| Compound | Symmetry | System | Functional | Remark | Gallium-69 contact hyperfine constant [MHz] | ⁶⁹Ga anisotropic hyperfine parameter b (A∥ = a + 2b) [MHz] |
|---|---|---|---|---|---|---|
| alpha-gallium(III) nitride | - | N(i), charge +1, spin 1, about Cs symmetry, nucleus: Ga with 4 N at 1.92 to 1.95 Å, 4.58 Å from the atom with the most spin, mean of 2 alike | HSE06 hybrid DFT | the isotropic part lacks core polarization | 6.27 | 0.86 |
| monoclinic gallia | - | N(i), charge +2, spin 1/2, about C1 symmetry, nucleus: Ga with 6 O at 1.90 to 2.05 Å, 2.77 Å from the atom with the most spin | r2SCAN on HSE06 geometries | the isotropic part lacks core polarization; in a test radical the isotropic part was over 25% off the all-electron value | 148 | 7.72 |
| indium gallium zinc oxide (InGaZnO4) | P2/m, no. 10 | v(Zn)–Sn(In) complex, Ga and Zn ordered in rows, charge 0, spin 1/2, on the In site with 6 O at a mean 2.19 Å, about C1 symmetry, nucleus: Ga with 4 O at 1.82 to 1.89 Å, 2.41 Å from the atom with the most spin | HSE06 hybrid DFT | this charge is never the stable one; the isotropic part lacks core polarization | -54.0 | 1.05 |
| cubic gallium(III) phosphide | - | Ga(i), charge 0, spin 1/2, about Cs symmetry, nucleus: Ga with 3 P at 2.38 to 2.62 Å and 4 Ga at 2.67 to 2.76 Å, part of the defect, 2.67 Å from the atom with the most spin | DD-PBE0 on HSE06 geometries | this charge is never the stable one; the state is in doubt; the isotropic part lacks core polarization | 55.2 | 16.2 |
| zinc-blende gallium(III) arsenide | F-43m, no. 216 | v(Ga), charge -1, spin 1, about C3v symmetry, nucleus: Ga with 4 As at 2.44 to 2.47 Å, 2.44 Å from the atom with the most spin, mean of 3 alike | r2SCAN on HSE06 geometries | probably depends on the cell's size; the isotropic part lacks core polarization; in a test radical the isotropic part was over 25% off the all-electron value | -15.7 | 1.09 |